First-principles data

Q: What does PBEsol give for Mg₃ZnO₄ in Cmmm?
A: The unit cell dimension a is 5.971 Å, the cell parameter along the b axis is 8.452 Å, the c is 2.992 Å, the mass density is 4.448 g/cc, the avg. NN distance rNN is 2.102 Å and the minimum nearest-neighbour distance for Zn is 2.133 Å.

Q: What does PBE give for Co3Pd2Ni2 in R3m (+1.6% biaxial strain in the (0001) plane)?
A: The unit cell dimension a is 2.658 Å, the c is 43.40 Å, the mass density is 9.517 g/cc, the avg. NN distance rNN is 2.541 Å, the shortest Pd–neighbor distance in the first coordination shell is 2.642 Å and the maximum first-shell bond length around palladium is 2.660 Å.